Computed values

When hole transport in scheelite-type yttrium tantalate is calculated with r2SCAN + spin-orbit coupling, the Seebeck coefficient (1e+18 cm⁻³ doping, 900 K) is 844 uV/K, the Seebeck coefficient (1e+19 cm⁻³ doping, 900 K) is 646 uV/K, the Seebeck coefficient (1e+20 cm⁻³ doping, 900 K) is 448 uV/K and the Seebeck coefficient (1e+21 cm⁻³ doping, 900 K) is 250 uV/K. We ran HSE06 + spin-orbit coupling on electron transport in Ba(ClO₄)₂ (barium perchlorate) (space group Fddd) and found that its Seebeck coefficient (1e+18 cm⁻³ doping, 900 K) is -752 uV/K, its Seebeck coefficient (1e+19 cm⁻³ doping, 900 K) is -554 uV/K, its Seebeck coefficient (1e+20 cm⁻³ doping, 900 K) is -362 uV/K and its Seebeck coefficient (1e+21 cm⁻³ doping, 900 K) is -191 uV/K. When hole transport in rocksalt potassium chloride is calculated with HSE06 + spin-orbit coupling, the Seebeck coefficient (1e+18 cm⁻³ doping, 900 K) is 876 uV/K, the Seebeck coefficient (1e+19 cm⁻³ doping, 900 K) is 678 uV/K, the Seebeck coefficient (1e+20 cm⁻³ doping, 900 K) is 480 uV/K and the Seebeck coefficient (1e+21 cm⁻³ doping, 900 K) is 287 uV/K. When hole transport in AgSb(SO₄)₂ (space group R-3) is calculated with r2SCAN + spin-orbit coupling, the Seebeck coefficient (1e+18 cm⁻³ doping, 900 K) is 831 uV/K, the Seebeck coefficient (1e+19 cm⁻³ doping, 900 K) is 633 uV/K, the Seebeck coefficient (1e+20 cm⁻³ doping, 900 K) is 434 uV/K and the Seebeck coefficient (1e+21 cm⁻³ doping, 900 K) is 231 uV/K.